formula & system & functional & remark & Fermi level above the amorphous InGaZnO$_{4}$ VBM at which charge states +2 and +1 have equal formation energy [eV] & E$_{CBM}$(a-InGaZnO$_{4}$) − ε(+2/+1) [eV] & Fermi level above the amorphous SiO$_{2}$ VBM at which charge states +2 and +1 have equal formation energy [eV] & E$_{CBM}$(a-SiO$_{2}$) − ε(+2/+1) [eV] \\
\hline
interstitial oxygen near the interface between amorphous SiO$_{2}$ and the underlying amorphous InGaZnO$_{4}$ & z = 1.6 Å into a-SiO$_{2}$ (z = 0 at interface 2), nearest bonded atoms 2 O at q = +2 and 2 Si at q = -2 & HSE & one site in one model; one charge is only metastable; its depth differs with its charge; this method missed its lab check & -0.66 & 3.29 & 0.39 & 7.09 \\